Fm-3m MgS(100) on R-3m Ba2NF(10-14) was studied in r2SCAN+rVV10, where its work of separation equals 0.71 J/m², its shortest distance across equals 2.04 Å and its interface dipole equals 1.50 eV.
Within a dielectric-dependent hybrid+SOC, SrHf0.5Ge0.5O3/BaTiO3 on SrTiO3(001) (remark: this method failed a lab check: barrier for electrons) is found to have an electron barrier from the first layer into the second of -3.280 eV.
Within r2SCAN+rVV10 with HSE06 band edges, V3B4(001) (Immm)/Hf2N2S(0001) (P-3m1) (remark: this method failed a lab check: a barrier's change between two metals on one substrate) is found to have an electron barrier of 0.18 eV and a hole barrier of 1.57 eV.
Within r2SCAN with HSE06 band edges, the interface between Au and GaN(10-10) (remark: this method failed its lab check) is found to have an electron barrier of 1.39 eV and a hole barrier of 1.76 eV. As measured, Au on GaN has a Schottky barrier for electrons of 1.03 eV (n-type, chemically cleaned, air-exposed, I-V) and a Schottky barrier for holes of 1.9 eV (chemically cleaned, air-exposed surface, SXPS).
R-3m PtCoO2(0001) on Cmcm Ta3N5(001) was studied in r2SCAN+rVV10, where its shortest distance across equals 2.00 Å and its interface dipole equals 1.80 eV.
Within r2SCAN+rVV10 with HSE06 band edges, P63mc BeO(10-10) on Pnma SrCaSn(001) is found to have a valence offset (film less substrate) of -5.44 eV and a conduction offset (film less substrate) of 3.53 eV.
Within r2SCAN+rVV10 with HSE06 band edges, P41212 SiO2(101) on P-3m1 Tm2O2S(0001) (remark: 4f levels left out) is found to have a valence offset (film less substrate) of -3.09 eV and a conduction offset (film less substrate) of 0.34 eV.
crystalline Ta3Ru on amorphous HfO2 with 4.5 O/nm² between them was studied in r2SCAN with HSE06 band edges (remark: a learned potential made the glass; doubtful), where its hole barrier equals 3.807 eV.
HoRh(110) (Pm-3m) grown on PbSe(100) (Fm-3m) was studied in r2SCAN+rVV10 (remark: this method failed a lab check: work of separation), where its work of separation equals 1.60 J/m².
Within r2SCAN+rVV10, Mo2N(001) (I41/amd) grown on SnSe(010) (Cmcm) (remark: this method failed a lab check: work of separation) is found to have a work of separation of 1.54 J/m².
Within r2SCAN with HSE06 band edges, a crystalline ZrN gate electrode on HfSiO4 (remark: a learned potential made the glass; doubtful) is found to have a hole barrier of 5.00 eV.
Al(111) (Fm-3m) grown on ZnSnF6(01-12) (R-3) was studied in r2SCAN+rVV10 (remark: this method failed a lab check: work of separation), where its work of separation equals 0.51 J/m².
Within r2SCAN meta-GGA, substitutional Te at the SiO2/Si(001) interface, Si site, dimer model (1.69 × 10¹⁴ atoms per square centimeter) (remark: another sort of site lies lower; energies inside the oxide are probably several eV too high; a lone dopant may differ; an idealized interface; this method failed its lab check) is found to have an energy relative to the main interface site (in place of O, in the interface) of -1.19 eV, an energy relative to the main interface site (in place of Si, in the interior of SiO2) of 5.62 eV and an energy relative to the main interface site (in place of O, in the interior of SiO2) of -0.59 eV.
Within r2SCAN with HSE06 band edges, a Hf3Ti gate electrode on Al2O3 (remark: a learned potential made the glass; doubtful) is found to have a hole barrier of 4.69 eV.
Fm-3m CaF2(111) on P-3m1 La2O3(0001) was studied in r2SCAN+rVV10, where its work of separation equals 1.46 J/m², its shortest distance across equals 2.43 Å and its interface dipole equals 0.60 eV.
the interface between TaNi3 and ZnO(10-10) was studied in r2SCAN meta-GGA, where its interface energy equals 1.27 J/m².
PbHfO3/SrSnO3 on LaScO3(001) was studied in a dielectric-dependent hybrid+SOC (remark: this method failed a lab check: barrier for electrons), where its electron barrier from the first layer into the second equals -0.648 eV.
Within dielectric-dependent PBE0, a film of Al0.8Ge0.2O1.6 on GaN (remark: a learned potential made the glass) is found to have a calculated insulator gap of 6.796 eV.
TaPd2 on N-terminated diamond(110) was studied in r2SCAN meta-GGA, where its interface energy equals 5.67 J/m².
the interface between NiAs and InAlAs2(110) was studied in r2SCAN with HSE06 band edges (remark: this method failed a lab check: a barrier's change between two contacts on one III–V crystal; this method failed a lab check: a barrier's change between two nitrides or other such compounds on Si or Ge), where its electron barrier equals 0.47 eV and its hole barrier equals 0.89 eV.
Ag(111) on Li-ended LiAlO2(101) was studied in r2SCAN+rVV10 (remark: this method failed a lab check: a work of adhesion's change between two substrates), where its work of separation equals 0.54 J/m², its work of adhesion (at most twice the metal's surface energy) equals 0.54 J/m² and its contact angle equals 125 degrees.
Within r2SCAN meta-GGA, crystalline Hf on amorphous HfO2 with 4.5 O/nm² between them (remark: a learned potential made the glass) is found to have a work function of the parted electrode of 4.055 eV and a unrelaxed work of separation of 3.615 J/m².
Within r2SCAN+rVV10, Ca(111) (Fm-3m) grown on Cu3Au(111) (Pm-3m) is found to have a work of separation of 2.31 J/m², a shortest distance across of 2.75 Å and a contact potential of -1.94 eV.
Within r2SCAN+rVV10, MgTe(10-10) (P63mc) grown on Ca4P2O(001) (I4/mmm) is found to have a work of separation of 0.73 J/m², a shortest distance across of 2.51 Å and an interface dipole of 1.56 eV.
R-3m GeSb2Te4(0001) on R-3 MgTiO3(0001) was studied in r2SCAN+rVV10 with HSE06 band edges, where its valence offset (film less substrate) equals 1.86 eV.
the interface between MoSi2 and Si(110), with Ba segregated at the interface was studied in r2SCAN with HSE06 band edges (remark: this method failed its lab check), where its electron barrier equals 0.41 eV and its hole barrier equals 0.71 eV.
the ZnSnP2(110) (I-42d)/AlInAs2(112) (P-4m2) [zincblende (110)] heterojunction, coincidence cell 4 was studied in r2SCAN+rVV10 with dielectric-dependent hybrid r2SCAN band edges (remark: not checked against measurements), where its valence offset (film less substrate) equals -0.09 eV and its conduction offset (film less substrate) equals 0.10 eV.
FeSi on amorphous HfO2 was studied in r2SCAN meta-GGA (remark: a learned potential made the glass; this method failed a lab check: effective work function on HfO₂), where its effective work function equals 4.167 eV.
Within r2SCAN+rVV10 with HSE06 band edges, CuTe(001) (Pmmn)/RbHgF3(100) (Pm-3m) (remark: this method failed a lab check: a barrier's change between two metals on one substrate) is found to have an electron barrier of 1.34 eV and a hole barrier of 0.88 eV.
Ti3Al(0001) (P63/mmc) grown on Ag(111) (Fm-3m) was studied in r2SCAN+rVV10, where its work of separation equals 3.18 J/m², its shortest distance across equals 2.80 Å and its contact potential equals -0.12 eV.
Within r2SCAN meta-GGA, the interface between Pd2Si and H-terminated diamond(111) is found to have an interface energy of 0.31 J/m².
NiAl(110) on SnO2(110) (rutile structure) was studied in r2SCAN+rVV10 with HSE06 band edges, where its electron barrier equals -0.38 eV.